Task: estimate the r2SCAN result for Y₃Pd₄Ge₄ in Immm.
Answer: mean Bader basin volume V_Bader of Y 15.8 Å³, mean Bader basin volume V_Bader of Pd 21.3 Å³ and mean Bader basin volume V_Bader of Ge 20.1 Å³

Task: estimate the r2SCAN+rVV10 result for PtBr₂Cl₆ in C2/c.
Answer: mean Bader basin volume V_Bader of Pt 15.0 Å³, mean Bader basin volume V_Bader of Br 29.6 Å³ and mean Bader basin volume V_Bader of Cl 27.2 Å³

Q: What does r2SCAN give for CuGe₂P₃ in Imm2?
A: The mean Bader basin volume V_Bader of Cu is 14.2 Å³, the mean Bader basin volume V_Bader of Ge is 16.7 Å³ and the mean Bader basin volume V_Bader of P is 22.4 Å³.

Q: What does r2SCAN give for AmSb₃O₉ in Cmcm?
A: The mean Bader basin volume V_Bader of Am is 20.0 Å³, the mean Bader basin volume V_Bader of Sb is 8.9 Å³ and the mean Bader basin volume V_Bader of O is 13.6 Å³.

Task: estimate the r2SCAN result for Hf₂Rh₃Zn in P3̄m1.
Answer: mean Bader basin volume V_Bader of Hf 12.5 Å³, mean Bader basin volume V_Bader of Rh 19.3 Å³ and mean Bader basin volume V_Bader of Zn 12.4 Å³

Task: estimate the r2SCAN result for La11Au4In9 in Cmmm.
Answer: mean Bader basin volume V_Bader of La 24.9 Å³, mean Bader basin volume V_Bader of Au 29.2 Å³ and mean Bader basin volume V_Bader of In 33.6 Å³

Q: What does r2SCAN give for Sr2AgSn6 in Amm2?
A: The mean Bader basin volume V_Bader of Sr is 20.7 Å³, the mean Bader basin volume V_Bader of Ag is 24.6 Å³ and the mean Bader basin volume V_Bader of Sn is 33.2 Å³.

Task: estimate the r2SCAN result for Ce₂Zn₅Sn in Cmcm.
Answer: mean Bader basin volume V_Bader of Ce 22.4 Å³, mean Bader basin volume V_Bader of Zn 18.1 Å³ and mean Bader basin volume V_Bader of Sn 31.6 Å³

Q: What does r2SCAN give for FeB₂ in Pnma?
A: The mean Bader basin volume V_Bader of Fe is 8.2 Å³ and the mean Bader basin volume V_Bader of B is 6.5 Å³.

Task: estimate the r2SCAN+rVV10 result for C₁₇H₁₄ClNO₅ in P1̄.
Answer: mean Bader basin volume V_Bader of C 9.5 Å³, mean Bader basin volume V_Bader of H 6.1 Å³, mean Bader basin volume V_Bader of O 16.8 Å³, mean Bader basin volume V_Bader of N 14.4 Å³ and mean Bader basin volume V_Bader of Cl 30.1 Å³

Q: What does r2SCAN give for Rh₄Zn₂AlSn in P4/mmm?
A: The mean Bader basin volume V_Bader of Rh is 17.8 Å³, the mean Bader basin volume V_Bader of Zn is 10.6 Å³, the mean Bader basin volume V_Bader of Al is 5.8 Å³ and the mean Bader basin volume V_Bader of Sn is 14.3 Å³.

Task: estimate the r2SCAN result for Ni₇Rh₂Cu in P1̄.
Answer: mean Bader basin volume V_Bader of Ni 10.7 Å³, mean Bader basin volume V_Bader of Rh 14.4 Å³ and mean Bader basin volume V_Bader of Cu 10.4 Å³

Task: estimate the r2SCAN+rVV10 result for MgF₂·2H₂O in C2/m.
Answer: mean Bader basin volume V_Bader of Mg 4.5 Å³, mean Bader basin volume V_Bader of O 16.1 Å³, mean Bader basin volume V_Bader of H 1.6 Å³ and mean Bader basin volume V_Bader of F 14.4 Å³

Task: estimate the r2SCAN+rVV10 result for Sn5S2Br6 in C2/m.
Answer: mean Bader basin volume V_Bader of Sn 24.0 Å³, mean Bader basin volume V_Bader of S 25.3 Å³ and mean Bader basin volume V_Bader of Br 35.7 Å³

Task: estimate the r2SCAN+rVV10 result for CsEuMgTe3 in Cmcm.
Answer: mean Bader basin volume V_Bader of Cs 40.3 Å³, mean Bader basin volume V_Bader of Eu 20.4 Å³, mean Bader basin volume V_Bader of Mg 7.3 Å³ and mean Bader basin volume V_Bader of Te 54.4 Å³

Task: estimate the r2SCAN+U result for BiMnO4 in P2/c.
Answer: mean Bader basin volume V_Bader of Bi 15.9 Å³, mean Bader basin volume V_Bader of Mn 6.8 Å³ and mean Bader basin volume V_Bader of O 13.5 Å³